Computed values

| Compound | Symmetry | Case | Functional | Remark | Result |
|---|---|---|---|---|---|
| Ru2Cu3PtAl6 | P4/mmm | - | TPSS | - | mean density of states in a window of roughly ±0.4 eV centred on EF 0.279 states/eV per atom |
| Co7Ir | P4/mmm, tetragonal | - | PET-OMat-S (machine-learned potential) | - | volume per atom 11.6 Å3/atom |
| Pd3InSn2 | P-6m2, hexagonal | - | SOGGA11 | - | elastic modulus C33 168.6 GPa; elastic modulus C44 34.78 GPa; ν_VRH 0.344; longitudinal wave velocity of the polycrystalline aggregate 4.114 km/s; vt (polycrystal) 2.004 km/s; elastic-constant Debye temperature TD 243.0 K |
| W3VMn8 | P3m1 | +2.4% biaxial strain in the (0001) plane, other dimensions held | r2SCAN | doubtful | strain-induced change in total energy 28.16 meV per atom |
| Ni3GeS4 | Pc, monoclinic | - | LDA | - | mean density of states in a window of roughly ±0.4 eV centred on EF 0.646 states/eV per atom |
| C46H54Si2 | P-1, triclinic | - | HSE06+D3(BJ) | doubtful: the cell isn't fully relaxed; without LO-TO splitting | maximum zone-center phonon frequency (no LO-TO splitting) 3250 cm^-1 |
| MnAu5Ag2 | I4/mmm | - | r2SCAN+rVV10 | - | mean density of states in a window of roughly ±0.2 eV centred on EF 0.285 states/eV per atom; spin polarization near the Fermi level -6.38 %; largest single-site spin moment (m_max) 4.418 μB; orbital magnetic moment μL of the most magnetic species -0.005 μB |
| Ti4CuRh | P4/mmm | - | SevenNet-0 (machine-learned potential) | - | Voigt–Reuss–Hill shear modulus 27.55 GPa; E_VRH 77.56 GPa; elastic modulus C11 170.7 GPa; elastic modulus C12 135.6 GPa; elastic modulus C13 122.4 GPa; elastic modulus C33 159.8 GPa |
| Zn2In2S2Se3 | P-3m1 | - | SCAN+rVV10 | - | calculated band gap Eg 0.77 eV |
| CaPbSn2Te4 | Cmmm, orthorhombic | - | PET-OMAD-S (machine-learned potential) | - | relative energy E_rel (reference: P2/m ordering) -7.186 meV per atom |
| Co5Al4Si | P4/mmm | - | HSE06 | doubtful | volume per atom 11.2 Å3/atom |
| Y2MnCuSi4 | Amm2, orthorhombic | - | PET-OMat-S (machine-learned potential) | - | Voigt–Reuss–Hill shear modulus 37.94 GPa; E_VRH 101.3 GPa; ν_VRH 0.335; longitudinal wave velocity of the polycrystalline aggregate 5.542 km/s; vt (polycrystal) 2.760 km/s; elastic-constant Debye temperature TD 358.4 K |
| C2H8Cl2N4Se2Zn | P-1, triclinic | - | rVV10 | without LO-TO splitting | maximum zone-center phonon frequency (no LO-TO splitting) 3553 cm^-1 |
| RuTiTaO6 | P4_2nm, tetragonal | (001) biaxial strain, ε = -1% | HSE06 | - | magnetic moment per atom 0.11 μ_B/atom |
| ZnPb3O4 | Amm2, orthorhombic | - | GW (G0W0 from r2SCAN) | - | calculated Eg^dir 1.204 eV; median optical excitation energy 5.503 eV |
| L10 TiIr | - | +1.6% [110] uniaxial strain, lateral dimensions fixed | r2SCAN | - | mean density of states in a window of roughly ±0.2 eV centred on EF 0.893 states/eV per atom; mean Fermi speed 4.388 10⁵ m/s; strain-induced change in total energy 4.033 meV per atom; applied uniaxial stress (σ > 0 for tension) 5.108 GPa |